Simulation summary

Compound	Symmetry	Case	observed	Theory	Remark	Result
Zr5AlSn2	C2/c	-	-	r²SCAN	-	cell parameter a 12.52 Å; unit-cell parameter b 11.23 Å; c lattice constant 5.541 Å
RbLaTl2Br6	R3	-	-	HSE	-	cell parameter a 8.335 Å; c lattice constant 21.63 Å
Ga₁₂Al₆As₁₁TeSb₆	P31m, no. 157	-	-	r²SCAN	-	cell parameter a 7.203 Å; c lattice constant 20.37 Å
W₃VS₇Te	P1, no. 1	Ta_W (next to 6 S), 1-in-6 replacement	-	r2SCAN+D3(BJ)	-	cell parameter a 3.237 Å; unit-cell parameter b 5.582 Å; c lattice constant 12.90 Å; avg. dopant–NN distance (6 neighbors) 2.436 Å; volume change per atom 1.042 %
nickel copper silicide (NiCu₂Si)	I4̄m2, no. 119	-	-	r²SCAN	-	cell parameter a 3.613 Å; c lattice constant 6.825 Å
iron cobalt germanide (Fe₂Co₃Ge)	P3̄m1, no. 164	Cr_Fe (site 2 of 3), 1-in-12 replacement	-	GGA-PBEsol	-	cell parameter a 3.976 Å; c lattice constant 9.808 Å; avg. dopant–NN distance (8 neighbors) 2.488 Å; volume change per atom 0.273 %
barium lanthanum ruthenium oxide (Ba₂LaRuO₆)	R3̄, no. 148	Y_Ba, 1-in-6 replacement	-	r²SCAN	not the ground state	cell parameter a 6.056 Å; c lattice constant 14.52 Å; avg. dopant–NN distance (9 neighbors) 2.684 Å; volume change per atom -1.994 %
Mg₂Zn₃S₄Te	Cm, no. 8	-	-	r²SCAN	-	cell parameter a 6.885 Å; unit-cell parameter b 3.975 Å; c lattice constant 16.67 Å
Ca₃AsP₂	P6̄2m, no. 189	Si_As, 1-in-6 replacement	-	r²SCAN	-	cell parameter a 7.721 Å; c lattice constant 5.798 Å; average distance from the dopant atom to the nearest neighboring atom 2.374 Å; volume change per atom 0.137 %
YScPd2	P4/mmm	-	-	r²SCAN	-	cell parameter a 3.366 Å; c lattice constant 6.933 Å; D_calc 7.329 g/cc; average nearest-neighbour interatomic distance 2.899 Å; shortest nearest-neighbor distance 2.850 Å
A15 Nb₃Ge	-	Au_Ge, 1-in-8 replacement	-	r²SCAN	-	cell parameter a 5.154 Å; avg. dopant–NN distance (12 neighbors) 2.933 Å; volume change per atom 0.605 %
In2Ga2BAs5	I-4m2	C substituting for B, 1 in 5	-	r²SCAN	-	cell parameter a 3.980 Å; c lattice constant 29.01 Å; avg. dopant–NN distance (4 neighbors) 2.253 Å; volume change per atom 0.273 %
titanium vanadium carbide (TiVC₂)	P6₃/mmc, no. 194	-	-	r²SCAN	-	cell parameter a 2.994 Å; c lattice constant 9.764 Å; D_calc 5.381 g/cc; average nearest-neighbour interatomic distance 2.104 Å; shortest nearest-neighbor distance 2.092 Å
ErH₂O₂Cl	P2₁/m, no. 11	-	-	GGA-PBEsol	-	cell parameter a 6.162 Å; unit-cell parameter b 3.559 Å; c lattice constant 6.479 Å
Rb3NaRu2O8	P-3m1	N substituting for O (2-fold site), 1 in 24	-	GGA-PBEsol	-	cell parameter a 6.045 Å; c lattice constant 7.895 Å; average distance from the dopant atom to the nearest neighboring atom 1.673 Å; volume change per atom 0.130 %
Mg-Au-Ag compound MgAuAg₃	C2/c, no. 15	Al_Mg, 1-in-6 replacement	-	r²SCAN	-	cell parameter a 4.030 Å; unit-cell parameter b 21.12 Å; c lattice constant 4.047 Å; avg. dopant–NN distance (12 neighbors) 2.879 Å; volume change per atom -0.592 %
Ga₃AlP₂As₂	Amm2, no. 38	In_Al, 1-in-4 replacement	-	r²SCAN	-	cell parameter a 3.955 Å; unit-cell parameter b 7.900 Å; c lattice constant 11.18 Å; avg. dopant–NN distance (4 neighbors) 2.550 Å; volume change per atom 1.440 %
HfVS4	P-3m1	Sb substituting for Hf, 1 in 6	-	r2SCAN+D3(BJ)	-	cell parameter a 3.491 Å; c lattice constant 22.85 Å; avg. dopant–NN distance (6 neighbors) 2.551 Å; volume change per atom 1.331 %
Al6AsSb5	Cm	-	-	HSE	-	cell parameter a 18.73 Å; unit-cell parameter b 4.308 Å; c lattice constant 8.620 Å
CdZnSeTe	Cm, no. 8	-	-	GGA-PBEsol	-	cell parameter a 7.395 Å; unit-cell parameter b 4.275 Å; c lattice constant 14.41 Å; D_calc 5.688 g/cc; average nearest-neighbour interatomic distance 2.590 Å; mean Zn–neighbor distance (4 nearest neighbors) 2.550 Å
BaScCuSe3	Cmcm	Bi substituting for Se (6-fold site), 1 in 18	-	r²SCAN	-	cell parameter a 4.070 Å; unit-cell parameter b 14.01 Å; c lattice constant 10.31 Å; average distance from the dopant atom to the nearest neighboring atom 2.602 Å; volume change per atom 1.371 %
Sc-Rh-Zn-Cd compound Sc₂Rh₄ZnCd	P4/mmm, no. 123	-	-	r²SCAN	-	cell parameter a 4.456 Å; c lattice constant 6.295 Å; D_calc 9.023 g/cc; average nearest-neighbour interatomic distance 2.707 Å; mean Cd–neighbor distance (8 nearest neighbors) 2.773 Å
PtS	P42/mmc	Mo substituting for Pt, 5% Mo	-	r²SCAN	-	cell parameter a 3.497 Å; c lattice constant 6.095 Å
Si₄Sn₃Ge	P4̄3m, no. 215	Ga_Si, with 25% gallium	-	r²SCAN	-	cell parameter a 5.928 Å; avg. dopant–NN distance (4 neighbors) 2.585 Å; volume change per atom 1.475 %
Y-Co-Sn compound YCoSn	Pnma, no. 62	Al_Co, 1-in-8 replacement	-	r²SCAN	-	cell parameter a 7.132 Å; unit-cell parameter b 4.471 Å; c lattice constant 7.663 Å; avg. dopant–NN distance (10 neighbors) 3.046 Å; volume change per atom 1.379 %
Ti-In compound Ti₄In₃	-	thin film exposing the (0001) face, approximately 12 Å in thickness, {0001}-oriented with respect to the parent hexagonal axes	-	GGA-PBEsol	-	cell parameter a 7.943 Å; average nearest-neighbour interatomic distance 2.818 Å; distance between the outermost atomic planes 9.839 Å
calcium aluminum oxide (Ca₄Al₆O₁₃)	I4̄3m, no. 217	-	a = 8.86 Å (sodalite type, single crystal, X-ray diffraction)	GGA-PBEsol	-	cell parameter a 8.785 Å
mercury phosphide (HgP₂)	Pna2₁, no. 33	-	-	HSE	-	cell parameter a 9.858 Å; unit-cell parameter b 5.433 Å; c lattice constant 5.161 Å
magnesium cadmium zinc sulfide (MgCd₄Zn₃S₈)	Cm, no. 8	-	-	r²SCAN	-	cell parameter a 27.19 Å; unit-cell parameter b 3.994 Å; c lattice constant 6.934 Å; β (conventional cell) 104.7 degrees
V-Ni compound V₃Ni	Pm3̄n, no. 223	-	a = 4.712 Å (Cr3Si type (A15))	r²SCAN	-	cell parameter a 4.635 Å; D_calc 7.053 g/cc; average nearest-neighbour interatomic distance 2.386 Å; mean V–neighbor distance (14 nearest neighbors) 2.694 Å
D024 TiPt3	P63/mmc	Si substituting for Pt (site 2 of 2), 1 in 24	-	r²SCAN	-	cell parameter a 5.546 Å; c lattice constant 9.033 Å; volume change per atom -0.140 %
rock-salt HfC	Fm3̄m, no. 225	Ru_Hf, 1-in-16 replacement	-	r²SCAN	-	cell parameter a 4.620 Å; avg. dopant–NN distance (6 neighbors) 2.312 Å; volume change per atom -1.336 %